First-principles data

| compound | symmetry | case | method | N(E) within ~0.2 eV of EF [states/eV per atom] |
|---|---|---|---|---|
| ZrNiSi₂ | Pmn2₁ | - | DFT-LDA | 0.283 |
| HfNbCN (110) | P4/mmm | slab thickness = 11.2 Å | LDA (VWN) | 0.417 |